First-principles data

Al4GaAs2Sb3 (space group I-4m2, #119), ε_biax = -1% in the (001) plane
functional: r2SCAN
calculated band gap: 1.21 eV

SbTe3 (space group Cmcm, #63)
functional: r2SCAN+rVV10
calculated band gap: 0.00 eV

CoIrSc2 (space group P4/mmm, #123)
functional: PBEsol+DMFT
calculated band gap: 0.00 eV

YSc2S3 (space group P-3m1)
functional: PBEsol
calculated band gap: 0.00 eV

Ta4Mo3 (space group I4/mmm)
functional: PBEsol
calculated band gap: 0.00 eV

Ni2CdBr6 (space group P-31m, #162)
functional: optB88-vdW+U
calculated band gap: 2.18 eV

MoGe2 (space group P6_222, #180)
functional: LDA
calculated band gap: 0.00 eV
experiment: MoGe2 (phase not stated): band gap = 0 eV (metallic, no gap)

SnNiCu2 (space group R3m, #160), at a pressure of 2.5 GPa
functional: LDA
calculated band gap: 0.00 eV